Simulation summary

LAK on r2SCAN geometries run on low-density amorphous structure of InGaZnO4 at 4.75 grams per cubic centimetre, Zn atom (bonded to 3 O; to 4 O without the defect; 3.26 Å from the defect) at an O vacancy holding two H (charge +2; as one H on metal and a hydroxyl; the missing O was bonded to 2 In and 1 Zn; nearest metals In at 2.0 Å, Zn at 2.5 Å, Zn at 2.8 Å, Zn at 3.7 Å and Ga at 4.0 Å) (remark: such values missed their lab check; a learned potential made the glass; includes a lasting rearrangement of the glass) finished: ⁶⁷Zn quadrupole coupling C_Q (eQV_zz/h) = 51.7 MHz